First-principles data

* Pb3SnTi2O9 (space group P4/mmm): HSE theoretical min. direct gap 2.922 eV
* Na3SbO3 (space group I-43m): GGA-PBEsol length of lattice vector a 9.485 angstrom, mass density 3.717 g/cm^3, average nearest-neighbour interatomic distance 2.151 angstrom